* a 5-layer stack of BN in Ab Ca Bc Ab Ba stacking, sites lettered from the bottom, anions in capitals: rev-vdW-DF2 (remark: not checked against measurements) interlayer gap d between layers 1 and 2 from the bottom, measured between facing atomic planes 3.272 Å, interlayer gap d between layers 2 and 3 from the bottom, measured between facing atomic planes 3.261 Å, interlayer gap d between layers 3 and 4 from the bottom, measured between facing atomic planes 3.258 Å, interlayer gap d between layers 4 and 5 from the bottom, measured between facing atomic planes 3.285 Å
* a 5-layer stack of MoS2 in AbA CaC AbA CaC AcA stacking, sites lettered from the bottom, anions in capitals: r²SCAN+rVV10 interlayer gap d between layers 1 and 2 from the bottom, measured between facing atomic planes 3.101 Å, interlayer gap d between layers 2 and 3 from the bottom, measured between facing atomic planes 3.092 Å, interlayer gap d between layers 3 and 4 from the bottom, measured between facing atomic planes 3.092 Å, interlayer gap d between layers 4 and 5 from the bottom, measured between facing atomic planes 3.119 Å
* 5-layer stack of WS2 in AbA BaB AcA CaC AcA stacking, stacking listed bottom to top, anions in uppercase: optB86b-vdW (remark: not checked against measurements) interlayer gap d between layers 1 and 2 from the bottom, measured between facing atomic planes 3.078 Å, interlayer gap d between layers 2 and 3 from the bottom, measured between facing atomic planes 3.068 Å, interlayer gap d between layers 3 and 4 from the bottom, measured between facing atomic planes 3.076 Å, interlayer gap d between layers 4 and 5 from the bottom, measured between facing atomic planes 3.078 Å
* 4-layer stack of H-MoTe2 in AbA BcB CbC BcB stacking, stacking listed bottom to top, anions in uppercase: rev-vdW-DF2 (remark: not checked against measurements) interlayer gap d between layers 1 and 2 from the bottom, measured between facing atomic planes 3.442 Å, interlayer gap d between layers 2 and 3 from the bottom, measured between facing atomic planes 3.407 Å, interlayer gap d between layers 3 and 4 from the bottom, measured between facing atomic planes 3.404 Å
* 5-layer stack of WSe2 in AbA BaB CbC BcB CbC stacking, stacking listed bottom to top, anions in uppercase: optB86b-vdW (remark: not checked against measurements) interlayer gap d between layers 1 and 2 from the bottom, measured between facing atomic planes 3.188 Å, interlayer gap d between layers 2 and 3 from the bottom, measured between facing atomic planes 3.199 Å, interlayer gap d between layers 3 and 4 from the bottom, measured between facing atomic planes 3.190 Å, interlayer gap d between layers 4 and 5 from the bottom, measured between facing atomic planes 3.189 Å
* 4-layer stack of InSe in AbbA BccB CbbC AccA stacking, stacking listed bottom to top, anions in uppercase: LDA (remark: not checked against measurements) interlayer gap d between layers 1 and 2 from the bottom, measured between facing atomic planes 2.875 Å, interlayer gap d between layers 2 and 3 from the bottom, measured between facing atomic planes 2.952 Å, interlayer gap d between layers 3 and 4 from the bottom, measured between facing atomic planes 2.875 Å
* a stack of MoSe2, WSe2 and MoSe2 (bottom to top) in AbA BcB CaC stacking, sites lettered from the bottom, anions in capitals, strained to a common lattice: rev-vdW-DF2 (remark: not checked against measurements) interlayer gap d between layers 1 and 2 from the bottom, measured between facing atomic planes 3.174 Å, interlayer gap d between layers 2 and 3 from the bottom, measured between facing atomic planes 3.168 Å
* bilayer WS2 on monolayer MoS2 with the bottom-to-top stacking sequence AbA/BaB/AcA, stacking listed bottom to top, anions in uppercase, layers strained to a common in-plane lattice constant: rev-vdW-DF2 (remark: not checked against measurements) interlayer gap d between layers 1 and 2 from the bottom, measured between facing atomic planes 3.052 Å, interlayer gap d between layers 2 and 3 from the bottom, measured between facing atomic planes 3.052 Å
* 3-layer stack of α-In2Se3 (fourfold side down) in AbBcA BaAcB AbBcA stacking, stacking listed bottom to top, anions in uppercase: LDA (remark: not checked against measurements; rough, as the gap is nearly or fully closed) interlayer gap d between layers 1 and 2 from the bottom, measured between facing atomic planes 2.850 Å, interlayer gap d between layers 2 and 3 from the bottom, measured between facing atomic planes 2.851 Å